Computed values

At the r2SCAN meta-GGA level, Pt8Al (space group C2/m) shows an E<sub>f</sub> of -0.33 eV per atom. At the r2SCAN+rVV10 level, a (10-1)-oriented surface of SmRhO<sub>3</sub> (space group P2<sub>1</sub>/m, no. 11) (against: water) (remark: 4f levels left out) shows an ionization energy (IE) calculated with a semilocal XC functional of 3.06 eV and an electron affinity at the semilocal level of 2.02 eV. According to r2SCAN+rVV10, Cs<sub>2</sub>K<sub>2</sub>Ba<sub>5</sub>O<sub>7</sub> (space group P-3m1, no. 164) has an E<sub>f</sub> of -2.19 eV per atom. According to r2SCAN meta-GGA, a neutral vacant palladium site in PdIn<sub>2</sub> (space group Pm-3m, no. 221) has a change in total cell magnetization due to one vacancy of 0.00 Bohr magnetons.